DFT results

compound & symmetry & case & theory & remark & result \\
\hline
surface formed by adsorbing HCl on bare rutile SnO$_2$(110) at an areal density of 1.6 nm⁻² & - & reaction HCl(g) → HCl(surface, split or whole), 1.29 nm² cell & rev-vdW-DF2//r2SCAN+rVV10 & not checked against measurements; sensitive to the slab's thickness & average reaction energy from zero to this coverage -2.14 eV; average ΔE of reaction over the coverage range from 0.8 per nm² to the present coverage -2.17 eV \\
H$_3$O⁺-mediated Si–N hydrolysis in the SiN_x cluster model Si(NH$_2$)$_3$-NHSiH$_3$ in aqueous acid & - & 3 further explicit waters, etchant at 1 mol/L, associative path & ωB97M-V/SMD//B3LYP-D4 & this method missed its lab check & ΔE$_{elec}$ of the adduct intermediate Int3 vs. separated reactants -116.6 kJ/mol; electronic energy of the fourth transition state relative to the separated reactants (3 H transfers) -97.8 kJ/mol; electronic energy of the fourth intermediate (an adduct) with respect to the isolated reactants -188.3 kJ/mol; electronic energy of the fifth transition state relative to the separated reactants (H transfer) -145.8 kJ/mol; ΔE$_{elec}$ of the adduct Int5 relative to infinitely separated reactants -146.9 kJ/mol; electronic energy of the sixth transition state relative to the separated reactants (H transfer) -138.3 kJ/mol \\
gas-phase EI fragmentation pathway BClI + e⁻ → BI + Cl⁺ + 2e⁻ & - & - & PBE0-D3(BJ)//ωB97X-D3(BJ) & not checked against measurements & thermochemical threshold E$_{th}$(0 K) 16.97 eV \\
low quartz (silica) & - & substitutional carbon impurity at the oxygen site paired with hydrogen at an interstitial site (C$_\text{O}$–H$_\text{i}$), charge -1, atom: C with 1 H at 1.09 Å and 2 Si at 1.73 Å, part of the defect & r2SCAN ΔSCF & such values missed their lab check & C 1s core-level binding energy shift relative to substitutional C on the Si site in charge state 0 -12.08 eV; initial-state component of the C 1s XPS chemical shift, referenced to carbon substituting for silicon in the 0 charge state -11.07 eV; C 1s XPS shift due to final-state effects (referenced to carbon substituting for silicon in the 0 charge state) -1.01 eV \\
gaseous SiF3(SMe)⁻ & - & doublet, in loosely held pieces, anion of: trifluoro(methanethiolato)silane & ωB97X-D3(BJ) & - & zero-point energy correction 1.137 eV \\
gas-phase reaction HfI4 + SiH(NH2)3 → HfHI3 + SiI(NH2)3 & - & second reactant: a molecular model of a hydride on nitride; surface modeled: silicon nitride & transition-state theory with Eckart tunneling on r2SCAN-D4//ωB97X-D3(BJ) & not checked against measurements; in ωB97M-V at 300 °C it's limited by the products' separation, so only an upper bound; another of the model's groups binds in the highest saddle, which may lie too low; overstated, as the saddle lies below the reactants & log10 of the high-pressure-limit rate constant (cm³ molecule⁻¹ s⁻¹) at 100 °C -21.8; log10 of the high-pressure-limit rate constant (cm³ molecule⁻¹ s⁻¹) at 200 °C -18.9; log10 of the high-pressure-limit rate constant (cm³ molecule⁻¹ s⁻¹) at 300 °C -17.5; log10 of the high-pressure-limit rate constant (cm³ molecule⁻¹ s⁻¹) at 400 °C -17.2 \\
aniline adsorbed on bare Ta(110) & - & coverage 0.81 per nm², intact & r2SCAN+rVV10 & - & net atoms-in-molecules (Bader) charge on the adsorbate -1.30 e; work function shift upon adsorption -1.29 eV \\
monoclinic (P21/c) Hf$_{0.5}$Zr$_{0.5}$O$_2$ where Y and Ce occupy 6.25% and 3.12% of the cation sites and compensating vacancies occupy 1.56% of the O sites & - & stress-free, one quasi-random Zr15Hf14Y2CeO63 cell & r2SCAN+rVV10 & not checked against measurements & direction-averaged optical permittivity 4.71 \\
one fluorine atom incorporated on the tantalum sublattice of TaSi$_2$ at 0.8 Å below the silicon-terminated (10$\bar{1}$2) face & - & F relaxes off the site & r2SCAN+rVV10 on rescaled rev-vdW-DF2 geometries & the same calculation in rev-vdW-DF2 missed its lab check on pure metals; metastable, as the impurity lies lower away from the site & F_Ta defect formation energy with chemical potentials fixed by gas-phase HF minus ½ H$_2$ for F and the elemental solid for Ta 1.58 eV; segregation energy ΔE$_{seg}$ referenced to a like site 4.2 Å beneath the surface (negative values favour this site) -2.95 eV \\
zinc-blende GaAs & F-43m & interstitial Cl, in the lowest form on its migration path & HSE06 & a rival form or path lies close; the same calculation in r2SCAN missed its lab check & lowest eigenvalue of the elastic dipole tensor in charge state +1, with the Fermi level at the VBM (positive for lattice expansion) 6.6 eV; middle principal elastic dipole moment at charge +1, Fermi level at VBM (sign convention: positive expands the crystal) 6.7 eV; largest principal value of the elastic dipole tensor in charge state +1 with the Fermi level at the VBM (positive for lattice expansion) 22.7 eV \\
oxygen vacancy with incorporated hydrogen near the interface between amorphous Al$_2$O$_3$ and the amorphous InGa$_3$Zn$_2$O$_8$ beneath it & - & 4.9 Å into the amorphous InGa3Zn2O8 from interface 1 & TASK & one site in one model; shallow levels aren't counted; the passivant doesn't stay bonded at the defect; includes a wider rearrangement of the stack; its depth differs with its charge & equilibrium charge state for E$_F$ = E$_{VBM}$ of a-InGa$_3$Zn$_2$O$_8$ 3 e; q(E$_F$ = E$_{CBM}$), a-InGa$_3$Zn$_2$O$_8$ 1 e \\
gallium nitride & - & substitutional tin impurity at the gallium site paired with a nitrogen vacancy (SnGa–VN), net spin 1 μB at charge +1 and 0 μB at charge 0 & HISS & such values missed their lab check & spectral width of the emission at T = 0 K (h⁺ capture, initial q = 0) 0.37 eV \\
single gas-phase pair of neutral F and Sn atoms & - & lowest electronic state found, head-on collision, by centre-of-mass energy & scalar-relativistic CCSD(T) & not checked against measurements & classical turning point at 1 eV 1.472 angstrom; classical turning point at 3 eV 1.427 angstrom; classical turning point at 10 eV 1.320 angstrom; classical turning point at 30 eV 1.163 angstrom; classical turning point at 100 eV 0.936 angstrom; classical turning point at 300 eV 0.700 angstrom \\
amorphous In-Ga-Zn-O (In:Ga:Zn = 1:1:2) & - & O atom (bonded to 1 In, 1 Ga and 1 Zn; 2.53 Å from the defect) at an O vacancy (charge 0; the missing O was bonded to 1 In, 1 Ga and 1 Zn; nearest metals Ga at 1.4 Å, In at 1.8 Å, Zn at 2.4 Å, Zn at 3.2 Å and Zn at 3.3 Å) & r2SCAN & not checked against measurements; a learned potential made the glass; with the core hole its sign may differ & initial-state ΔBE(O 1s) vs. the O mean in the defect-free film -0.26 eV; O 1s BE shift (initial state only, same atom, defective minus pristine) 0.07 eV \\
Ru_4 cluster on the clean Ti-terminated TiN(111) surface & - & lowest form found, unreacted with the surface & PBEsol & the same calculation in r2SCAN+rVV10 missed its lab check; includes a change of the slab's own moment; a larger cell may hold a lower, longer shape; the program warned about an electronic state; the slab's magnetism may be an artefact & energy per atom to break the cluster up completely into isolated adatoms on the surface -0.01 eV; energy required to detach a single atom from the cluster onto the bare surface as an isolated adatom -0.09 eV \\
O-precovered Ru(0001) (θ = 0.25 ML, hcp hollows, 2×2 structure) & - & reaction Hf(NEtMe)4 → C12H31HfN4* + H* (by C-H scission, on the surface's metal atoms; Hf(NEtMe)4 = tetrakis(ethylmethylamido)hafnium), 1.01 nm² cell & rev-vdW-DF2//r2SCAN+rVV10 & r2SCAN+rVV10 missed its lab check on barriers; crowded by its periodic images & energy barrier with respect to the adsorbed state 0.38 eV; E$_{TS}$ relative to the separated reactants -2.13 eV \\